DFT results

At the PBEsol level, a 2D sheet of TaNb3S8 (remark: doubtful: the cell and its end members may not have kept one structure) shows an energy of mixing from TaS2 and NbS2 as such sheets of -2.330 meV/atom.